First-principles data

Q: What does r²SCAN+rVV10 give for the (010) facet of Ag$_5$Hg in Cmmm, #65?
A: The workfunction is 4.18 eV.

Q: What does r²SCAN give for the (10-12) surface of Zr3Ti2Ge3 in P63/mcm?
A: The workfunction is 3.91 eV.